ωB97M-V//ωB97X-D3(BJ) run on gaseous BMe2(NH3), name: amminedimethylboron finished: weight of B-centered 2p orbitals in the vertical-ionization hole orbital = 57 %, weight of H-centered 1s orbitals in the vertical-ionization hole orbital = 20 %, weight of B-centered 2s orbitals in the vertical-ionization hole orbital = 9 %, hole-orbital weight outside the occupied free-atom shells (vertical ionization) = 11 %, √⟨r²⟩ of the orbital emptied upon vertical ionization = 1.8 Å
HSE06 ΔSCF run on coherent epitaxial film of In0.5Al0.5As on the (001) surface of In0.5Ga0.5As, In atom (bonded to 4 As at 2.62 Å; 6.6 Å into the In0.5Al0.5As from the interface) in a stack (remark: atoms' shifts narrowly missed their lab check; one small model of the interface; the alloy is an ordered stand-in; includes this model's interface dipole) finished: In 3d CLS vs. mean BE inside In0.5Ga0.5As = 0.08 eV
DFT-r2SCAN run on a-In-Ga-O (cation ratio In:Ga = 3:1), In atom (neighbours O at 2.03, 2.03, 2.10 and 2.13 Å; nearest metal Ga at 3.12 Å; 5.31 Å from the defect) at an O vacancy (charge +1; the missing O was bonded to 2 In and 1 Ga; nearest metals Ga at 2.0 Å, In at 2.3 Å, In at 2.4 Å, Ga at 2.9 Å and In at 3.5 Å) (remark: not checked against measurements; a learned potential made the glass; it may ionize in a larger cell; this method's Ga and In couplings were 30 to 70% too small in two measured radicals; the isotropic part lacks core polarization; this form is never the stable one in HSE06) finished: Fermi contact term for ¹¹⁵In = 212 MHz, ¹¹⁵In hyperfine coupling tensor principal component (smallest in magnitude) = 210 MHz, ¹¹⁵In hyperfine coupling tensor principal component (intermediate in magnitude) = 211 MHz, principal hyperfine parameter Aii of ¹¹⁵In (largest in magnitude) = 215 MHz
RPBE//rev-vdW-DF2 run on reaction Ti(N(CH3)2)2(NH2)Cl* → Ti(N(CH3)2)2Cl* + NH2* on N/Ti-terminated TiN(100) (remark: this method puts whole depositions too far uphill) finished: surface reaction energy ΔE, each adsorbate in its own cell = 1.07 eV
transition-state theory on HSE06-D3(BJ)//r2SCAN+rVV10 run on low-quartz SiO2 (0001) surface capped with F at 9.7 atoms per nm², etch step (*O)SiF3 + HF(g) → *OH + SiF4(g) (HF breaking the last Si-O back bond; once the site has reacted with 1 HF), periodic slab with a lateral area of 1.44 nm² (remark: r2SCAN+rVV10 missed its lab check on barriers) finished: log10 of the rate of passage through the TS in s⁻¹ per free site from the gas-phase reactant at 1 Torr and 25 °C = -14.1, log10 of the rate of passage through the TS in s⁻¹ per free site from the gas-phase reactant at 1 Torr and 250 °C = -7.2, log10 of the rate of passage through the TS in s⁻¹ per free site from the gas-phase reactant at 1 Torr and 600 °C = -3.5, log10 k (k in s⁻¹, reaction from the adsorbed state, 25 °C) = -8.2, log10 k (k in s⁻¹, reaction from the adsorbed state, 250 °C) = -0.1
DFT-HSE06 run on MgAl2O4 spinel in Fd-3m, B on Mg's site (remark: a lower state may be missing; a charge may not be stable; this method missed its lab check on levels) finished: photoluminescence linewidth at 300 K for recombination of a valence-band hole with the defect in charge state 0 = 1.18 eV
rev-vdW-DF2 on r2SCAN+rVV10 geometries run on one Fe atom on free-standing monolayer 1H-MoS2 with a vacancy of one Mo and three of its S neighbours (cut from the upper face) (remark: the same calculation in r2SCAN+rVV10 missed its lab check) finished: Eb at the lowest-energy site, relative to the free atom (positive = bound) = 5.57 eV, ΔE at the most stable site, relative to an adatom on the defect-free sheet = -3.29 eV
binary-encounter-Bethe (BEB) theory on Hartree-Fock orbitals with an ωB97M-V threshold run on gaseous GaHMe2, name: hydridodimethylgallium (remark: not checked against measurements) finished: total EI cross section (10 eV) = 0.0139 Å², total EI cross section (12 eV) = 0.423 Å², total EI cross section (15 eV) = 1.23 Å², total EI cross section (20 eV) = 3.54 Å², total EI cross section (30 eV) = 6.57 Å², total EI cross section (50 eV) = 9.02 Å²
LAK on r2SCAN geometries run on a-Ga-Zn-O (cation ratio Ga:Zn = 5:1), Ga atom (bonded to 5 O; 3.66 Å from the defect) at interstitial H (charge +1; as a hydroxyl; nearest metals Zn at 2.4 Å, Ga at 2.6 Å, Ga at 2.6 Å, Zn at 2.8 Å and Zn at 2.8 Å) (remark: such values missed their lab check; a learned potential made the glass; the sign means little, as η is near 1) finished: ⁷¹Ga quadrupole coupling C_Q (eQV_zz/h) = -7.9 MHz
HSE06 on r2SCAN geometries run on amorphous-phase In2O3, In atom (neighbours O at 2.21, 2.23, 2.26, 2.27 and 2.32 Å; H at 1.86 Å; nearest metal In at 3.32 Å; 1.86 Å from the defect) at an O vacancy holding one H (charge +1; as H on metal; the missing O was bonded to 3 In; nearest metals In at 2.3 Å, In at 2.7 Å, In at 2.8 Å, In at 2.8 Å and In at 3.6 Å) (remark: such values missed their lab check, which had only other elements; a learned potential made the glass) finished: quadrupole coupling constant C_Q of ¹¹⁵In = -205 MHz, quadrupolar asymmetry parameter ηQ = 0.69
ωB97M-V//ωB97X-D3(BJ) run on dissociative electron capture by gaseous Rh(O2CH)2 to form the Rh(O2CH)⁻ anion and neutral O2CH (remark: not checked against measurements; a ground state's spin is unsure) finished: thermodynamic threshold energy at 0 K = 3.04 eV
ωB97M-V//r2SCAN+rVV10 run on AlEt3 adsorbed on amorphous Al2O3 with 7.2 F per nm², 0.90 intact molecules per nm² (remark: not checked against measurements; partly dissociated, with a bond stretched by over 18%; one small patch, and a learned potential made the glass; counts from the monomer, though the vapour can be largely dimers; the surface is metastable, as it has a lower form; a bond of the surface opens) finished: adsorption energy E_ads (negative = exothermic) = -1.70 eV
r2SCAN+rVV10//rev-vdW-DF2 run on CH3CH2CH* → CH3CH2C* + H* on Mo(110) (remark: the same calculation in rev-vdW-DF2 missed its lab check) finished: reaction barrier measured from the adsorbed reactant = 0.16 eV
DFT-r2SCAN run on ordered Sc0.125Al0.875N in No. 8, ruthenium on the aluminum site, ordered-alloy cell, site 2a, N coordination number 4, mean interatomic distance to these N atoms 1.91 Å finished: nearest-neighbour Ru–N distance, charge state +3 = 1.85 Å, Ru off-site displacement, q = +3 = 0.15 Å, nearest-neighbour Ru–N distance, charge state +2 = 1.89 Å, Ru off-site displacement, q = +2 = 0.25 Å, nearest-neighbour Ru–N distance, charge state +1 = 1.92 Å, Ru off-site displacement, q = +1 = 0.34 Å
r2SCAN+rVV10 run on clean RuAl(110) slab, surface Al atom (bonded to 6 Ru and 3 Al, and to Co of the adsorbate; level with the adsorbate-free surface's top heavy atom) beside intact adsorbed CoCp(CO)2, θ = 1.00 nm⁻² finished: Al-Ru bond length (min) = 2.56 Å, largest bond length d(Al–Ru) = 2.59 Å, shortest Al–Al bond = 2.94 Å, longest Al-Al bond distance = 2.99 Å, Al–Co bond length to the adsorbate = 2.54 Å
B2GP-PLYP-D3(BJ)//ωB97X-D3(BJ) run on splitting of a free SiH3SiH molecule into neutral Si(SiH3) and H fragments (remark: not checked against measurements) finished: ΔE_diss(0 K) = 3.10 eV